DFT results

MnFeAs (P-62m) by r2SCAN+DMFT at 600 K with no U on the anions and a fixed double counting, paramagnetic, from the conductivity under 0.5 eV -> DMFT plasma frequency from the optical conductivity below 0.5 eV 3.22 eV
Nd2Co5B4 (Fmmm) by r2SCAN+DMFT at 600 K with a fixed double counting, paramagnetic, from the conductivity under 0.5 eV -> DMFT plasma frequency from the optical conductivity below 0.5 eV 3.23 eV
Fe2Pt (I4_1/amd) by r2SCAN+DMFT at 600 K with a fixed double counting, paramagnetic, from the conductivity under 0.5 eV -> DMFT plasma frequency from the optical conductivity below 0.5 eV 5.27 eV
SrIr2O6 (P-31m) by r2SCAN+DMFT at 600 K with no U on the anions, paramagnetic, from the conductivity under 0.5 eV (remark: as a metal, which may be false) -> DMFT plasma frequency from the optical conductivity below 0.5 eV 2.10 eV